aqueous [HfBr(OH)3(H2O)2], distorted octahedral, singlet by B3LYP-D4/C-PCM with no outer waters => Hf–Br bond distance 2.750 Å, shortest distance from Hf to a coordinated hydroxide oxygen 1.992 Å, length of the longest hafnium–hydroxide bond 2.000 Å, length of the Hf–O(aqua) bond 2.327 Å